HISS predicts that a carbon dopant on an oxygen site in alpha-SnO (P4/nmm) (1 out of 16) (remark: doubtful: the average over energy may be far from the value at the Fermi level itself, and can even change the other way) has an electronic density of states near the Fermi level (within about 0.4 eV) of 0.066 states/eV per atom.

HSE12 gives Al substituting for Sn (site 1 of 3) in Ba2MgAg3Sn4 (C222) (1 in 12) an electronic density of states near the Fermi level (within about 0.4 eV) of 0.338 states/eV per atom.

HSE predicts that Sc5GeSe5 (C2/m) has an electronic density of states near the Fermi level (within about 0.4 eV) of 0.197 states/eV per atom.

r2SCAN+rVV10+SOC gives Au substituting for Ag (site 1 of 4) in Ag5Al7 (Pm) (1 in 10) (remark: doubtful) an electronic density of states near the Fermi level (within about 0.4 eV) of 0.253 states/eV per atom.

r²SCAN gives a vanadium dopant on a copper site in infinite-layer CuCaO2 (1 out of 8) an electronic density of states near the Fermi level (within about 0.4 eV) of 0.154 states/eV per atom, a spin polarization P close to the Fermi level of -34.11 %, a cell spin magnetic moment of 0.279 μB and a maximum local spin moment of 0.384 μB.

MS-B86bl predicts that Al3WHf2 (R-3m) has an electronic density of states near the Fermi level (within about 0.4 eV) of 0.614 states/eV per atom.

r²SCAN predicts that a silicon dopant on a gallium site in Ga2La5 (C2/c) (1 out of 8) (remark: doubtful: the cells may differ in a second way, such as a distortion that only some of them made, so their differences needn't come from the stated change) has an electronic density of states near the Fermi level (within about 0.4 eV) of 1.059 states/eV per atom.

r2SCAN+D3(BJ) gives a gallium dopant on a zinc site in Zn2Ag2Ba (I4/mmm) (1 out of 10) an electronic density of states near the Fermi level (within about 0.4 eV) of 0.478 states/eV per atom.

r²SCAN gives Hg substituting for Al in γ-TiAl (P4/mmm) (1 in 16) an electronic density of states near the Fermi level (within about 0.4 eV) of 0.813 states/eV per atom.

HSE predicts that a neutral vacancy on the cobalt sublattice in AuCo3Sb12 (R-3) (32-atom supercell) has an electronic density of states near the Fermi level (within about 0.4 eV) of 0.263 states/eV per atom.

GGA-PBEsol gives a gold dopant on a rhodium site (next to 5 Pt and 7 Rh) in Pt5Rh7 (C2/m) (1 out of 21) an electronic density of states near the Fermi level (within about 0.4 eV) of 1.545 states/eV per atom.

GGA-PBEsol gives ordered Zr1.75Ti0.25O (P3m1) an electronic density of states near the Fermi level (within about 0.4 eV) of 0.429 states/eV per atom and a mixing enthalpy with respect to P-3m1 Ti2O and P-3m1 Zr2O of 23.87 meV/atom.

r²SCAN predicts that a silicon dopant on a sulfur site (next to 2 Cu and 2 Ge) in Cu2GeS3 (Imm2) (1 out of 15) has an electronic density of states near the Fermi level (within about 0.4 eV) of 0.240 states/eV per atom.

HISS gives RuB (P-6m2) an electronic density of states near the Fermi level (within about 0.4 eV) of 0.190 states/eV per atom.

GGA-PBEsol predicts that a neutral vacancy on the calcium sublattice in Zn4AgCa2Ge3 (P-4m2) (30-atom supercell) has an electronic density of states near the Fermi level (within about 0.4 eV) of 0.304 states/eV per atom.

GAM gives MoCa6O8 (Fm-3m) an electronic density of states near the Fermi level (within about 0.4 eV) of 0.259 states/eV per atom, a spin polarization P close to the Fermi level of 99.99 % and a maximum local spin moment of 1.656 μB.

r2SCAN+SOC gives a neutral interstitial carbon atom in RhZnLaGe2 (I-4m2) (25-atom supercell) an electronic density of states near the Fermi level (within about 0.4 eV) of 0.408 states/eV per atom.

GGA-PBEsol predicts that a neutral Co vacancy (next to 8 Co, 2 Nb and 2 Ta) in TiTaNbCo9 (Amm2) (24-atom cell) has an electronic density of states near the Fermi level (within about 0.4 eV) of 1.268 states/eV per atom, a spin polarization P close to the Fermi level of -5.67 %, a cell spin magnetic moment of 1.513 μB and a maximum local spin moment of 0.128 μB.

HSE predicts that a platinum dopant on an aluminum site in L21 AlCu2Ti (1 out of 8) has an electronic density of states near the Fermi level (within about 0.4 eV) of 0.288 states/eV per atom.

r²SCAN predicts that a neutral vacancy on the copper sublattice in Sn2CuPd5 (Pbam) (32-atom supercell) has an electronic density of states near the Fermi level (within about 0.4 eV) of 0.329 states/eV per atom.

OFR2 predicts that Ti3Si (Cmcm) has an electronic density of states near the Fermi level (within about 0.4 eV) of 0.976 states/eV per atom.

BLYP predicts that ZnIr3Y2 (R-3m) has an electronic density of states near the Fermi level (within about 0.4 eV) of 0.686 states/eV per atom.

r2SCAN+SOC gives Pd3ScMg2 (P4/mmm) an electronic density of states near the Fermi level (within about 0.4 eV) of 0.425 states/eV per atom.

GGA-PBEsol gives Y3C (Immm) (remark: doubtful: it relaxed to a cell whose proportions differ from the given one's by over 8%) an electronic density of states near the Fermi level (within about 0.4 eV) of 1.150 states/eV per atom, a GH of 36.48 GPa, a Young's modulus (Voigt–Reuss–Hill average) of 90.50 GPa, a Poisson's ratio (Hill) of 0.240, a polycrystalline longitudinal elastic wave velocity vl of 4.769 km s⁻¹ and an isotropic aggregate VS of 2.787 km s⁻¹.

HSE predicts that a neutral Zn interstitial in La6RhZn2 (P-62m) (27-atom cell) has an electronic density of states near the Fermi level (within about 0.4 eV) of 0.915 states/eV per atom.

LDA gives a gallium dopant on a silicon site (next to 1 Hf, 3 Ni, 1 Si and 4 Zr) in Ni2ZrHf2Si3 (C2/m) (16.7% Ga-doped) an electronic density of states near the Fermi level (within about 0.4 eV) of 0.608 states/eV per atom.

r2SCAN+rVV10 predicts that a neutral Cu-on-Te antisite in YCu2Bi2Te2O4 (I4/mmm) (33-atom cell) has an electronic density of states near the Fermi level (within about 0.4 eV) of 0.164 states/eV per atom.

r²SCAN predicts that a neutral vacancy on the tantalum sublattice (site 2 of 2) in Ti2Ta3C5 (R-3m) (40-atom supercell) has an electronic density of states near the Fermi level (within about 0.4 eV) of 0.227 states/eV per atom.

r²SCAN gives neutral zirconium on the hafnium site in ordered ScHf0.75Zr0.25N2 (R-3m) (32-atom supercell) an electronic density of states near the Fermi level (within about 0.4 eV) of 0.224 states/eV per atom.

mBEEF predicts that Pt3SnS5Te3 (P1) has an electronic density of states near the Fermi level (within about 0.4 eV) of 0.196 states/eV per atom.

LDA predicts that AlCoGe (P4/nmm) has an electronic density of states near the Fermi level (within about 0.4 eV) of 0.626 states/eV per atom.

r2SCAN+SOC predicts that a neutral vacancy on the carbon sublattice (next to 4 Nb and 2 Ti) in TaNb4TiC6 (P1) (36-atom supercell) has an electronic density of states near the Fermi level (within about 0.4 eV) of 0.323 states/eV per atom.